First-principles data

Within r²SCAN, the (210) MnCoP surface (space group Pnma, orthorhombic) (top layer P, then Mn) is found to have a moment within spheres of topmost atoms (Mn) of 3.49 μB. the (010) C12H16CuN4O4 surface (space group P21/c, monoclinic) (top layer a half layer of H, then H, H, H, O, CO, C, C2H3, C, N, CuC2H2N2, N, C, C2H3, C, CO, O, H, H, H, 2 H and H) was studied in r2SCAN+rVV10, where its moment within spheres of topmost atoms (Cu) equals 0.69 μB. Within r²SCAN, the (100) Ba3Fe2PtO9 surface (space group C2/m, monoclinic) (top layer Fe, then Ba2O6) is found to have a work function of 4.72 eV. Within r2SCAN with HSE06 band edges, the Na_i defect in K5Na3Mo4O16 (space group P1, triclinic) (remark: further charges may be stable) is found to have an emission width at 300 K (hole capture at charge 0) of 0.75 eV. Sc3Se4 (space group R-3m, rhombohedral) was studied in r2SCAN+rVV10, where its layer thickness between outermost nuclei equals 9.44 Å, its layer strain when freed equals 0.0 %, its layer spacing in the crystal equals 12.66 Å and its shortest contact between layers equals 3.92 Å. Within r²SCAN, the (01-12) surface of geikielite (MgTiO3) (space group R-3) (ending in O over O and MgTi) is found to have a filled surface states above valence top of 0.45 eV and a tensile surface stress averaged over directions of -0.2 N/m. The Mg_Y defect in zircon-type yttrium orthoarsenate (space group I41/amd, tetragonal) was studied in r2SCAN with HSE06 band edges (remark: further charges may be stable), where its zero phonon line (electron capture at charge 0) equals 4.61 eV, its relaxation energy (electron capture at charge 0) equals 1.25 eV, its mean phonon energy (electron capture at charge 0) equals 58 meV, its lower bound on the Huang Rhys factor (electron capture at charge 0) equals 21.5, its classical barrier to nonradiative capture (electron capture at charge 0) equals 2.25 eV and its emission peak if radiative (electron capture at charge 0) equals 3.36 eV. The (001) surface of Y5MgCu4 (space group P4/mmm) (ending in Y over Cu) was studied in r²SCAN, where its work function equals 3.26 eV. the (10-14) potassium lutetium sulfide surface (space group R-3m, rhombohedral) (top layer S, then KLu, from the bulk band edges) was studied in HSE06, where its ionization potential equals 5.29 eV. the (0001) Sr2La2CoW2O12 surface (space group R-3m, rhombohedral) (top layer Sr, then 3 O) was studied in r2SCAN+U, where its outer atoms move out from slab middle (Sr) equals -0.35 Å. V_Si-v_Ge in zinc-blende Si0.5Ge0.5 (ordered alloy) was studied in HSE06 (remark: v_Ge–v_Si can rearrange into a lower defect; shallow levels aren't counted), where its highest stable charge equals 1 e and its lowest stable charge equals -3 e. The Cu_Ba defect in BaCuScS3 (space group Cmcm, orthorhombic) (growth conditions giving the lowest defect formation energy) was studied in r2SCAN with HSE06 band edges, where its formation energy with Fermi level in mid gap equals 0.03 eV.